Relaxed structures from a DFT study of the gas-phase protolysis TiHBr3 + H2 → TiH2Br2 + HBr

They can include metastable forms and fragments. Learned potentials proposed many of the starting structures.

The products' complex (3 Br, 3 H and 1 Ti atoms, singlet), relaxed in ωB97X-D3(BJ):
7
pbc="F F F"
Ti -0.175 0.441 0.493
Br -1.564 2.101 -0.427
Br 1.664 0.836 1.906
Br 1.185 -0.239 -1.722
H -1.196 -0.434 1.427
H 0.715 -1.567 -1.923
H -0.628 -1.138 0.246
